FeCoPdCu (Pmmm), biaxial ε_∥ = -3%, (001) plane
functional: DFT-PBEsol
DOS within ~0.2 eV of E_F: 0.798 states/eV per atom
mean magnitude of the group velocity on the Fermi surface: 2.804 10⁵ m/s
spin polarization near the Fermi level: -59.05 %
largest atomic spin magnetic moment: 2.870 μ_B
E_strain: 22.48 meV per atom
direction-averaged in-plane stress σ_ip (positive for tension): -10.73 GPa

HfSiO4 (F-43m)
functional: rev-vdW-DF2
B_0: 108 GPa

Ti6BSi2 (P-62m)
functional: DFT-r2SCAN
DOS within ~0.2 eV of E_F: 0.578 states/eV per atom

hcp Mg (P63/mmc)
functional: EAM (force field)
lowest zone-centre optic mode frequency (negative when imaginary): 131.4 1/cm